{"compound": "amorphous SiO2 with 4.1 OH per 100 Å² of surface", "system": "trichloro(cyclopentadienyl)hafnium adsorbed on a full inhibitor layer of acetic acid (bound by AcOH + OH* → C2H3O2* + H2O; 3.4 per nm²), 1.45 nm² cell", "method": "r²SCAN+rVV10", "remark": "one patch of a glass that a learned potential made; the slab has a lower form", "shortest hafnium–oxygen distance, from the molecule to an inhibitor [Å]": 2.24, "height of the precursor's Hf relative to the undisturbed layer's topmost non-H atom [Å]": 0.3, "total Bader charge of the adsorbed molecule [e]": -0.03}